Computed values

Task: estimate the TM result for Ba3SSe2 in Immm.
Answer: formation enthalpy -2.18 eV per atom

Q: What does r²SCAN give for CsMg2Cd2Bi3 in P4mm?
A: The mass per unit volume is 6.309 g/cc, the mean nearest-neighbour (NN) spacing is 3.086 Å, the lattice constant a is 4.833 Å, the c is 11.64 Å and the mean radius of the first coordination shell around the bismuth site is 3.000 Å.

Q: What does PET-OMAD-S (machine-learned potential) give for Ba2PtZn in Amm2?
A: The volume per atom is 30.6 Å3/atom.

Q: What does r²SCAN give for CoNi3Ga4Ge4 in I-42m (ε_[110] = -1.2%, uniaxial)?
A: The lowest Γ-point phonon frequency excluding acoustic modes (imaginary reported as negative) is 98.92 cm⁻¹.

Task: estimate the r2SCAN+D3(BJ)-ATM result for CsKWO2F4 in Cm.
Answer: formation enthalpy -2.76 eV per atom

Q: What does PBEsol give for Sr2LuPO6 in Fm-3m?
A: The volume per atom is 11.6 Å3/atom.

Task: estimate the TASK result for HfSH2 in I4mm (using the HfSeH2 cell parameters).
Answer: calculated minimum direct band gap 1.752 eV

Task: estimate the HSE06 result for Sr2LaNbO6 in I4/m.
Answer: calculated E_g 4.68 eV

Task: estimate the r2SCAN+D3(BJ)-ATM result for SrMgO4 in C2 (remark: without LO-TO splitting).
Answer: highest phonon wavenumber at q = 0 (without LO–TO splitting) 880 cm⁻¹

Q: What does r²SCAN give for Co4GeSi in P4/mmm (on the lattice of Pt4GeSi) (remark: doubtful)?
A: The lowest Γ-point phonon frequency excluding acoustic modes (imaginary reported as negative) is -85.83 cm⁻¹.

Task: estimate the r²SCAN result for CaRhCoP2 in I-4m2 ([110]–[001] shear strain: +3%) (remark: without LO-TO splitting).
Answer: highest phonon wavenumber at q = 0 (without LO–TO splitting) 363 cm⁻¹

Q: What does PET-OMat-S (machine-learned potential) give for LaIrGe2Sn in I4mm?
A: The C44 is 23.48 GPa, the Poisson's ratio (Voigt–Reuss–Hill average) is 0.336, the aggregate compressional wave velocity V_P is 3.934 km s⁻¹, the transverse sound velocity v_t of the polycrystalline aggregate is 1.955 km s⁻¹ and the elastic Debye temperature θ_D is 232.6 K.

Task: estimate the HSE06 result for GaAl3As2PSb in Pm.
Answer: lowest Γ-point phonon frequency excluding acoustic modes (imaginary reported as negative) 59.56 cm⁻¹

Q: What does r²SCAN give for CoGe2 in Cmce (biaxially strained by +0.75% in the (001) plane)?
A: The longest Ge bond length in the first coordination shell is 3.002 Å and the strain perpendicular to the (001) plane is -0.498 %.

Task: estimate the PBEsol result for ordered Sc0.5Al0.5N in R-3m (at a pressure of 10 GPa).
Answer: calculated minimum direct band gap 2.481 eV

Q: What does vdW-DF3-opt2 give for CaCuTeF in P4/nmm (biaxially strained by +0.75% in the (001) plane)?
A: The volume per atom is 18.7 Å3/atom.